Calculated properties

rev-vdW-DF2 run on Ti(CH3CH(CH3)O)(CH3C(CH3)O) adsorbed on Al-terminated Al3Ti(110) (remark: the program warned about an electronic state) finished: minimum Ti-Ti bond length between adsorbate and surface = 2.63 angstrom, closest Ti(ads)–Al(surf) contact = 2.73 angstrom, closest O(ads)–Al(surf) contact = 1.92 angstrom, closest C(ads)–Al(surf) contact = 2.13 angstrom, length of the longest C-C bond within the adsorbed species = 1.52 angstrom, longest Ti-O bond length in the adsorbate = 1.99 angstrom
rev-vdW-DF2 run on Ti(CH3)Cl2 adsorbed on an aluminum-terminated γ-TiAl(110) slab finished: minimum Ti-Ti bond length between adsorbate and surface = 2.64 angstrom, closest Ti(ads)–Al(surf) contact = 2.73 angstrom, closest C(ads)–Al(surf) contact = 2.17 angstrom, closest Cl(ads)–Al(surf) contact = 2.38 angstrom, intramolecular Ti–C bond length of the adsorbed species = 2.27 angstrom, longest C-H bond length in the adsorbate = 1.12 angstrom